{"compound": "C15H11N3O4S", "space_group": "P21, No. 4", "method": "r2SCAN + SOC", "valence-band spin splitting Δv [meV]": 0.00, "magnitude of the conduction-band spin splitting [meV]": 0.00}
{"compound": "Sc3MgPt4", "space_group": "P4/mmm", "method": "r²SCAN", "nearest-neighbour Sc–Pt distance [Å]": 2.81, "nearest-neighbour Mg–Pt distance [Å]": 2.82}
{"compound": "Sn4AuRh3Ca2", "space_group": "P-4m2, No. 115", "method": "r²SCAN", "intensity reflection coefficient at 450 nm [%]": 45, "intensity reflection coefficient at 550 nm [%]": 55, "intensity reflection coefficient at 633 nm [%]": 58, "intensity reflection coefficient at 650 nm [%]": 60}
{"compound": "Ti3NiZnMgO9", "space_group": "P3, No. 143", "method": "r2SCAN+U", "nearest-neighbour Ti–O distance [Å]": 1.87, "nearest-neighbour Zn–O distance [Å]": 2.01, "nearest-neighbour Mg–O distance [Å]": 2.05, "nearest-neighbour Ni–O distance [Å]": 2.06}
{"compound": "Ni4Mg8Y", "space_group": "I4/mmm, No. 139", "method": "r²SCAN", "partial DOS of Y 4d states at EF per eV and Y atom": 1.42, "partial DOS of Ni 3d states at EF per eV and Ni atom": 0.44}
{"compound": "V2CoRb2O7", "space_group": "P-421m, No. 113", "method": "r2SCAN+U", "magnetic moment [Bohr magnetons per atom]": 0.25}
{"compound": "GaCuO2", "space_group": "I-42d, No. 122", "method": "r²SCAN", "ħω_p [eV]": 0.61, "root-mean-square Fermi velocity [×10⁵ m/s]": 1.01, "ρ0λ product [×10⁻¹⁶ Ω m²]": 177, "ωp,min [eV]": 0.53, "max. plasma freq. [eV]": 0.65, "figure of merit ρλ along the optimal transport axis [×10⁻¹⁶ Ω m²]": 164}
{"compound": "PaEuBa2O6", "space_group": "P21/c, No. 14", "system": "europium-151 Mössbauer spectra", "method": "r²SCAN", "Eu isomer shift relative to EuF3 [mm/s]": 2.1}
{"compound": "Bi12Pt4La", "space_group": "Im-3, No. 204", "method": "r2SCAN+rVV10", "calculated VBM–CBM gap [eV]": 0.00}
{"compound": "SnAg2SrGe", "space_group": "I4mm, No. 107", "method": "r²SCAN", "density of states at the Fermi level with spin-orbit coupling [per eV per atom]": 0.30}
{"compound": "In2Hf8C3N3", "space_group": "P-3m1, No. 164", "method": "r²SCAN", "ε1 at 633 nm": 0.59, "ε″(633 nm)": 23}
{"compound": "NiCa2AtO6", "space_group": "P21/c, No. 14", "method": "r2SCAN+U", "partial DOS of Ca 3d states at EF per eV and Ca atom": 0.003, "partial DOS of Ni 3d states at EF per eV and Ni atom": 0.035, "partial DOS of At 6p states at EF per eV and At atom": 0.00, "partial DOS of O 2p states at EF per eV and O atom": 0.062}
{"compound": "In2MgSe4", "space_group": "I-42m, No. 121", "method": "r2SCAN+rVV10 shifted to the HSE06 gap", "ordinary index no at 589 nm (E ⊥ c)": 2.75, "refractive index for 589 nm light polarised parallel to the c-axis": 2.74}
{"compound": "Sr2Rh6As5", "space_group": "I4/mmm", "method": "r²SCAN", "partial DOS of Sr 4d states at EF per eV and Sr atom": 0.32, "partial DOS of Rh 4d states at EF per eV and Rh atom": 0.48, "partial DOS of As 4s states at EF per eV and As atom": 0.051, "partial DOS of As 4p states at EF per eV and As atom": 0.31}
{"compound": "HfScTe4", "space_group": "P2/m, No. 10", "method": "r2SCAN+rVV10", "elastic constant C11 [GPa]": 40.1, "elastic constant C12 [GPa]": 17.1, "elastic constant C13 [GPa]": 17.3, "elastic constant C22 [GPa]": 66.1, "elastic constant C23 [GPa]": 18.1, "elastic constant C33 [GPa]": 66.3}
{"compound": "RhNi2Ge", "space_group": "P21, No. 4", "method": "r²SCAN", "partial DOS of Ni 3d states at EF per eV and Ni atom": 1.09, "partial DOS of Rh 4d states at EF per eV and Rh atom": 0.81, "partial DOS of Ge 4s states at EF per eV and Ge atom": 0.025, "partial DOS of Ge 4p states at EF per eV and Ge atom": 0.19}
{"compound": "Na3VSi4O11·H2O", "space_group": "P-1, No. 2", "method": "r2SCAN+U", "V 3d orbital occupancy per atom": 3.1, "occupied V 3d band center relative to the valence band maximum [eV]": -2.16, "H 1s orbital occupancy per atom": 0.4, "occupied H 1s band center relative to the valence band maximum [eV]": -8.95, "Si 3p orbital occupancy per atom": 0.9, "occupied Si 3p band center relative to the valence band maximum [eV]": -6.64}
{"compound": "OsSe2Br12", "space_group": "C2/m, No. 12", "method": "r2SCAN+rVV10", "main component Vzz of the EFG tensor at Se [×10²¹ V/m²]": -13.1, "EFG asymmetry (Se)": 0.07}
{"compound": "Sr8As5S", "space_group": "I-4", "method": "r2SCAN+rVV10", "G [GPa]": 24.0, "modulus of elasticity [GPa]": 60.4, "Poisson's coefficient ν": 0.26, "ρ [g cm⁻³]": 4.49, "modulus of hydrostatic compression [GPa]": 41.6, "universal anisotropic index": 0.46}
{"compound": "chinleite-(Nd) (NaNd(SO4)2·H2O)", "method": "r²SCAN", "absolute value of eQV_zz/h at the hydrogen nucleus [MHz]": 0.288, "highest nuclear quadrupole resonance frequency of hydrogen [MHz]": 0.224, "main component Vzz of the EFG tensor at S [×10²¹ V/m²]": -0.29, "EFG asymmetry (S)": 0.89, "absolute value of eQV_zz/h at the sulfur nucleus [MHz]": 0.489, "highest nuclear quadrupole resonance frequency of sulfur [MHz]": 0.275}
{"compound": "PuIn2FeO8", "space_group": "Cmmm, No. 65", "method": "r2SCAN+U", "distance to the convex hull [meV/atom]": 147, "ρ [g cm⁻³]": 7.19}
{"compound": "InTl2Rb3Cl6", "space_group": "C2/m, No. 12", "method": "r2SCAN+rVV10", "average Bader volume of Rb [Å3]": 28.3, "average Bader volume of Tl [Å3]": 33.1, "average Bader volume of In [Å3]": 32.2, "average Bader volume of Cl [Å3]": 36.2}
{"compound": "YO(NO3)", "space_group": "Pcca", "method": "r2SCAN+rVV10", "average Bader volume of Y [Å3]": 12.4, "average Bader volume of N [Å3]": 5.1, "average Bader volume of O [Å3]": 12.7}
{"compound": "BaSrCmNbO6", "space_group": "P-1, No. 2", "method": "r²SCAN", "cell volume per atom [A^3/atom]": 15.2}
{"compound": "Ti8TaNb6", "space_group": "R-3", "method": "r²SCAN", "density of states at the Fermi level with spin-orbit coupling [per eV per atom]": 1.21, "SOC-corrected cohesive energy [eV atom⁻¹]": 5.44}
{"compound": "MoCdPoO6", "space_group": "P-421m, No. 113", "method": "r2SCAN + SOC", "valence-band spin splitting Δv [meV]": 0.00, "magnitude of the conduction-band spin splitting [meV]": 39, "spin-splitting parameter α of the conduction band [eV Å]": 0.41}
{"compound": "CoLa2CaBa", "space_group": "P4/mmm, No. 123", "method": "r²SCAN", "average QTAIM charge of Ba [e]": 0.52, "average QTAIM charge of Ca [e]": 1.14, "average QTAIM charge of La [e]": 0.29, "average QTAIM charge of Co [e]": -2.10}
{"compound": "La6As3P2Te", "space_group": "C2/m, No. 12", "method": "r2SCAN+rVV10", "elastic constant C46 [GPa]": -9.5}
{"compound": "ZnIrCoV", "space_group": "F-43m, No. 216", "method": "r²SCAN", "absolute local spin moment on Co including SOC [μB]": 1.60}
{"compound": "AuPt12Hf3", "space_group": "P4/mmm, No. 123", "method": "r²SCAN", "average QTAIM charge of Hf [e]": 2.00, "average QTAIM charge of Pt [e]": -0.50, "average QTAIM charge of Au [e]": -0.01}
{"compound": "Co2TaSc2", "space_group": "Immm, No. 71", "method": "r²SCAN", "DOS at the Fermi level [per eV per atom]": 0.61}
{"compound": "Sn2AgPdBa", "space_group": "P4/nmm, No. 129", "method": "r²SCAN", "interband part of Im ε(ω) at a photon energy of 3 eV": 5.2, "interband part of Im ε(ω) at a photon energy of 5 eV": 6.3}